Calculated properties

[DFT-r2SCAN] TiCoRhCu in Pmmm: heat of formation = -0.37 eV atom⁻¹
[r2SCAN+rVV10] K2HgTeSe in P2_1/m: conduction-band effective mass = 0.33 m_e